Calculated properties

r2SCAN predicts that Ta₂Ru₃Rh₃ [Pmmm] has a reflectance at 450 nm of 63 %, a reflectance at 550 nm of 58 %, a reflectance at 633 nm of 56 % and a reflectance at 650 nm of 55 %.

r2SCAN predicts that Ba₃NiSn₄ [Pmmn] has a reflectance at 450 nm of 47 %, a reflectance at 550 nm of 41 %, a reflectance at 633 nm of 39 % and a reflectance at 650 nm of 40 %.

r2SCAN predicts that Pu₂N₂Te [I4/mmm] has a reflectance at 450 nm of 32 %, a reflectance at 550 nm of 29 %, a reflectance at 633 nm of 30 % and a reflectance at 650 nm of 32 %.

r²SCAN+rVV10 predicts that Dy₄Sb₃ [I4̄3d] has a reflectance at 450 nm of 38 %, a reflectance at 550 nm of 34 %, a reflectance at 633 nm of 41 % and a reflectance at 650 nm of 40 %.

r2SCAN gives Ni₉CuGe₂ [P4/mmm] a reflectance at 450 nm of 62 %, a reflectance at 550 nm of 65 %, a reflectance at 633 nm of 67 % and a reflectance at 650 nm of 67 %.

r2SCAN predicts that ScMgTi₂N [P4/mmm] has a reflectance at 450 nm of 44 %, a reflectance at 550 nm of 49 %, a reflectance at 633 nm of 52 % and a reflectance at 650 nm of 52 %.

r²SCAN+rVV10 gives Y3Bi2S [P-3m1] a reflectance at 450 nm of 39 %, a reflectance at 550 nm of 39 %, a reflectance at 633 nm of 38 % and a reflectance at 650 nm of 38 %.

r2SCAN gives MgTiPd₁₄ [P4/mmm] a reflectance at 450 nm of 65 %, a reflectance at 550 nm of 68 %, a reflectance at 633 nm of 69 % and a reflectance at 650 nm of 70 %.

r²SCAN+rVV10 predicts that BaRuSnP [P4/nmm] has a reflectance at 450 nm of 42 %, a reflectance at 550 nm of 45 %, a reflectance at 633 nm of 53 % and a reflectance at 650 nm of 54 %.

r2SCAN gives Hf₈ON₂ [C2/m] a reflectance at 450 nm of 45 %, a reflectance at 550 nm of 46 %, a reflectance at 633 nm of 47 % and a reflectance at 650 nm of 48 %.

r2SCAN predicts that BaPdGe3 [I4mm] has a reflectance at 450 nm of 53 %, a reflectance at 550 nm of 50 %, a reflectance at 633 nm of 49 % and a reflectance at 650 nm of 49 %.

r2SCAN predicts that Sr₂TlSi₂ [Cmmm] has a reflectance at 450 nm of 42 %, a reflectance at 550 nm of 34 %, a reflectance at 633 nm of 38 % and a reflectance at 650 nm of 41 %.